Simulation summary

| formula | symmetry | system | functional | remark | result |
|---|---|---|---|---|---|
| AlInN4Sc2 | No. 115 | biaxially strained by -0.75% in the (001) plane | r2SCAN0 | - | theoretical electronic band gap 3.9 eV |
| cubic ReO3 | Pm-3m | +2% uniaxial strain along [001] | DFT-PBE | doubtful | average DOS within approximately ±0.2 eV of the Fermi level 0.230 states/eV per atom |